DFT results

bixbyite In2O3 (Ia-3), Te on O's site, charge +1, spin 1/2, about C1 symmetry, nucleus: In with 6 O at 2.16 to 2.21 Å, 5.2 Å from the atom with the most spin by r2SCAN on HSE06 geometries (remark: this charge is never the stable one) -> e²Qq/h of ¹¹⁵In 140 MHz, local spin population from Voronoi analysis 0.003 electrons